Computed values

PET-OMAD-S+D3(BJ) (machine-learned potential) predicts that Al5P4As in R3m has a lowest optical phonon frequency at Γ (imaginary shown as negative) of 55.97 cm⁻¹.
rSCAN gives CaC2 in Cmcm an electronic density of states near the Fermi level (within about 0.2 eV) of 0.181 states/eV per atom.